DFT results

[r²SCAN] tetragonal Mn2Ni4CuAl (I4/mmm): maximum local magnetic moment = 3.65 μB, saturation magnetization = 1.22 T, absolute spin polarisation at the Fermi level = 14 %, energetic preference for ferromagnetism over the lowest-lying alternative ordering = 58.2 meV per magnetic atom
[GGA-PBE] chalcopyrite LiInS2 (I-42d): mass density = 3.30 g/cc, ΔE vs. competing phases = -89 meV atom⁻¹, cohesive energy = 3.46 eV/atom; vs lab value: LiInS2 (orthorhombic, Pna21): density = 3.54 g/cm³
[G₀W₀@r²SCAN] trigonal BeCO3 (P3121), start: r²SCAN: smallest direct quasiparticle gap from G0W0 on top of r2SCAN = 10.13 eV, direct QP gap minus fundamental QP gap (G_0W_0 from r2SCAN) = 0.12 eV
[G0W0 with the Wannier-Mott model (from r²SCAN)] tetragonal LiZn2AlS4 (I-4) (remark: with the Wannier-Mott model standing in for that equation): theoretical optical energy gap from BSE on top of G0W0 = 4.60 eV